formula, symmetry, expt., method, remark, zone-centre transverse optical phonon frequency [cm^-1]
scheelite-type CaMoO4, I41/a, -, r2SCAN+D3, the highest polar mode's, 800
tetragonal BiOI, -, -, RPBE, it relaxed far from the starting structure; the highest polar mode's, 433
perovskite KMgF3, Pm-3m, -, optB86b-vdW, the highest polar mode's, 463
BiTeI, P3m1, -, DFT-PBEsol, the highest polar mode's, 150
TbPO4, I41/amd, -, DFT (LDA), the highest polar mode's, 1060
B1 LiH, -, zone-centre TO phonon 584 cm⁻¹ (table mostly at 300 K), r2SCAN+rVV10, -, 614
LiNiPO4, Pnma, -, HSEsol, the highest polar mode's, 1173
portlandite (Ca(OH)2), -, -, r2SCAN+rVV10, the highest polar mode's, 3760